| Formula | Space group | Functional | Result |
|---|---|---|---|
| Al1 Cr3 S8 V1 | R3m, #160 | r2SCAN meta-GGA | rms thermal displacement of S atoms parallel to c at 298 K 0.082 Å; rms thermal displacement of S atoms normal to the c axis at 298 K 0.082 Å |
| Al1 Ba3 Cl1 S4 | Pnma, #62 | r2SCAN+rVV10 | rms displacement of S along the a axis at 298 K 0.117 Å; root mean square displacement (RMSD) of S along the crystallographic b axis at 298 K 0.110 Å; rms thermal displacement of S atoms parallel to c at 298 K 0.117 Å; rms displacement of Cl along the a axis at 298 K 0.115 Å; root mean square displacement (RMSD) of Cl along the crystallographic b axis at 298 K 0.149 Å; rms thermal displacement of Cl atoms parallel to c at 298 K 0.136 Å |
| O4 Sr2 Zr1 | Pbam, #55 | r2SCAN meta-GGA | rms displacement of O along the a axis at 298 K 0.078 Å; root mean square displacement (RMSD) of O along the crystallographic b axis at 298 K 0.082 Å; rms thermal displacement of O atoms parallel to c at 298 K 0.077 Å |
| Br6 Li2 U1 | C2/m, #12 | r2SCAN+U | rms displacement of Br along the a axis at 298 K 0.185 Å; root mean square displacement (RMSD) of Br along the crystallographic b axis at 298 K 0.181 Å; rms thermal displacement of Br atoms parallel to c at 298 K 0.166 Å |
| Cu2 S4 Ti1 Zn1 | I-42m, #121 | r2SCAN meta-GGA | rms thermal displacement of Cu atoms parallel to c at 298 K 0.137 Å; rms thermal displacement of Cu atoms normal to the c axis at 298 K 0.125 Å; rms thermal displacement of Zn atoms parallel to c at 298 K 0.116 Å; rms thermal displacement of Zn atoms normal to the c axis at 298 K 0.117 Å; rms thermal displacement of Ti atoms parallel to c at 298 K 0.096 Å; rms thermal displacement of Ti atoms normal to the c axis at 298 K 0.093 Å |
| O3 Pd1 Sr1 | Cmcm, #63 | r2SCAN meta-GGA | rms displacement of O along the a axis at 298 K 0.074 Å; root mean square displacement (RMSD) of O along the crystallographic b axis at 298 K 0.072 Å; rms thermal displacement of O atoms parallel to c at 298 K 0.072 Å |
| As1 Cs2 Na1 O4 | P21/m, #11 | r2SCAN meta-GGA | rms displacement of As along the a axis at 298 K 0.103 Å; root mean square displacement (RMSD) of As along the crystallographic b axis at 298 K 0.099 Å; rms thermal displacement of As atoms parallel to c at 298 K 0.091 Å; rms displacement of O along the a axis at 298 K 0.144 Å; root mean square displacement (RMSD) of O along the crystallographic b axis at 298 K 0.142 Å; rms thermal displacement of O atoms parallel to c at 298 K 0.132 Å |
| Cu4 Ge2 Zr3 | P-62m, #189 | r2SCAN meta-GGA | rms thermal displacement of Zr atoms parallel to c at 298 K 0.067 Å; rms thermal displacement of Zr atoms normal to the c axis at 298 K 0.069 Å; rms thermal displacement of Cu atoms parallel to c at 298 K 0.084 Å; rms thermal displacement of Cu atoms normal to the c axis at 298 K 0.078 Å; rms thermal displacement of Ge atoms parallel to c at 298 K 0.062 Å; rms thermal displacement of Ge atoms normal to the c axis at 298 K 0.068 Å |
| Se1 Te1 W1 | C2/m, #12 | r2SCAN+rVV10 | rms displacement of Se along the a axis at 298 K 0.090 Å; root mean square displacement (RMSD) of Se along the crystallographic b axis at 298 K 0.078 Å; rms thermal displacement of Se atoms parallel to c at 298 K 0.085 Å |
| Mg1 Ni1 Tb1 | Cmcm, #63 | r2SCAN meta-GGA | rms displacement of Tb along the a axis at 298 K 0.090 Å; root mean square displacement (RMSD) of Tb along the crystallographic b axis at 298 K 0.097 Å; rms thermal displacement of Tb atoms parallel to c at 298 K 0.094 Å; rms displacement of Mg along the a axis at 298 K 0.132 Å; root mean square displacement (RMSD) of Mg along the crystallographic b axis at 298 K 0.105 Å; rms thermal displacement of Mg atoms parallel to c at 298 K 0.127 Å |
| F5 Fe1 Rb2 | Pnma, #62 | r2SCAN+U | rms displacement of Rb along the a axis at 298 K 0.135 Å; root mean square displacement (RMSD) of Rb along the crystallographic b axis at 298 K 0.123 Å; rms thermal displacement of Rb atoms parallel to c at 298 K 0.132 Å; rms displacement of Fe along the a axis at 298 K 0.097 Å; root mean square displacement (RMSD) of Fe along the crystallographic b axis at 298 K 0.090 Å; rms thermal displacement of Fe atoms parallel to c at 298 K 0.095 Å |
| As1 P1 Si1 Zn1 | I212121, #24 | r2SCAN meta-GGA | rms displacement of Zn along the a axis at 298 K 0.097 Å; root mean square displacement (RMSD) of Zn along the crystallographic b axis at 298 K 0.095 Å; rms thermal displacement of Zn atoms parallel to c at 298 K 0.098 Å; rms displacement of Si along the a axis at 298 K 0.080 Å; root mean square displacement (RMSD) of Si along the crystallographic b axis at 298 K 0.080 Å; rms thermal displacement of Si atoms parallel to c at 298 K 0.077 Å |
| Br9 Hf2 Rb1 | P2/c, #13 | r2SCAN+rVV10 | rms displacement of Rb along the a axis at 298 K 0.233 Å; root mean square displacement (RMSD) of Rb along the crystallographic b axis at 298 K 0.239 Å; rms thermal displacement of Rb atoms parallel to c at 298 K 0.227 Å; rms displacement of Hf along the a axis at 298 K 0.132 Å; root mean square displacement (RMSD) of Hf along the crystallographic b axis at 298 K 0.144 Å; rms thermal displacement of Hf atoms parallel to c at 298 K 0.135 Å |
| Sr4SnS5 | I4 | r2SCAN+rVV10 | rms thermal displacement of Sr atoms parallel to c at 298 K 0.097 Å; rms thermal displacement of Sr atoms normal to the c axis at 298 K 0.098 Å; rms thermal displacement of Sn atoms parallel to c at 298 K 0.100 Å; rms thermal displacement of Sn atoms normal to the c axis at 298 K 0.137 Å; rms thermal displacement of S atoms parallel to c at 298 K 0.100 Å; rms thermal displacement of S atoms normal to the c axis at 298 K 0.104 Å |
| Pd1 S3 Si1 | C2/m, #12 | r2SCAN+rVV10 | rms displacement of S along the a axis at 298 K 0.144 Å; root mean square displacement (RMSD) of S along the crystallographic b axis at 298 K 0.087 Å; rms thermal displacement of S atoms parallel to c at 298 K 0.111 Å |
| As3 Ba2 Cd2 | C2/m, #12 | r2SCAN+rVV10 | rms displacement of Ba along the a axis at 298 K 0.103 Å; root mean square displacement (RMSD) of Ba along the crystallographic b axis at 298 K 0.100 Å; rms thermal displacement of Ba atoms parallel to c at 298 K 0.096 Å; rms displacement of Cd along the a axis at 298 K 0.114 Å; root mean square displacement (RMSD) of Cd along the crystallographic b axis at 298 K 0.107 Å; rms thermal displacement of Cd atoms parallel to c at 298 K 0.113 Å |
| grattarolaite (Fe3O3(PO4)) | - | r2SCAN+U | rms thermal displacement of Fe atoms parallel to c at 298 K 0.069 Å; rms thermal displacement of Fe atoms normal to the c axis at 298 K 0.075 Å; rms thermal displacement of P atoms parallel to c at 298 K 0.058 Å; rms thermal displacement of P atoms normal to the c axis at 298 K 0.082 Å; rms thermal displacement of O atoms parallel to c at 298 K 0.095 Å; rms thermal displacement of O atoms normal to the c axis at 298 K 0.105 Å |
| Au1 K3 Se2 | R-3c, #167 | r2SCAN+rVV10 | rms thermal displacement of K atoms parallel to c at 298 K 0.168 Å; rms thermal displacement of K atoms normal to the c axis at 298 K 0.165 Å; rms thermal displacement of Au atoms parallel to c at 298 K 0.131 Å; rms thermal displacement of Au atoms normal to the c axis at 298 K 0.152 Å; rms thermal displacement of Se atoms parallel to c at 298 K 0.131 Å; rms thermal displacement of Se atoms normal to the c axis at 298 K 0.161 Å |
| Bi1 Ca2 F1 | P21/c, #14 | r2SCAN+rVV10 | rms displacement of Ca along the a axis at 298 K 0.104 Å; root mean square displacement (RMSD) of Ca along the crystallographic b axis at 298 K 0.110 Å; rms thermal displacement of Ca atoms parallel to c at 298 K 0.144 Å; rms displacement of Bi along the a axis at 298 K 0.091 Å; root mean square displacement (RMSD) of Bi along the crystallographic b axis at 298 K 0.100 Å; rms thermal displacement of Bi atoms parallel to c at 298 K 0.121 Å |
| As2 Ba2 O1 Sr2 | I4/mmm, #139 | r2SCAN+rVV10 | rms thermal displacement of O atoms parallel to c at 298 K 0.160 Å; rms thermal displacement of O atoms normal to the c axis at 298 K 0.081 Å |
| Al1 B1 S4 Zn1 | I-4, #82 | r2SCAN meta-GGA | rms thermal displacement of S atoms parallel to c at 298 K 0.091 Å; rms thermal displacement of S atoms normal to the c axis at 298 K 0.085 Å |
| Ba2 N3 W1 | P-1, #2 | r2SCAN meta-GGA | rms displacement of N along the a axis at 298 K 0.119 Å; root mean square displacement (RMSD) of N along the crystallographic b axis at 298 K 0.109 Å; rms thermal displacement of N atoms parallel to c at 298 K 0.105 Å |
| δ′-niobium nitride | - | r2SCAN meta-GGA | rms thermal displacement of Nb atoms parallel to c at 298 K 0.042 Å; rms thermal displacement of Nb atoms normal to the c axis at 298 K 0.043 Å; rms thermal displacement of N atoms parallel to c at 298 K 0.054 Å; rms thermal displacement of N atoms normal to the c axis at 298 K 0.058 Å |
| CaFe2As2 | I4/mmm | r2SCAN meta-GGA | rms thermal displacement of Ca atoms parallel to c at 298 K 0.147 Å; rms thermal displacement of Ca atoms normal to the c axis at 298 K 0.113 Å; rms thermal displacement of Fe atoms parallel to c at 298 K 0.121 Å; rms thermal displacement of Fe atoms normal to the c axis at 298 K 0.094 Å; rms thermal displacement of As atoms parallel to c at 298 K 0.107 Å; rms thermal displacement of As atoms normal to the c axis at 298 K 0.102 Å |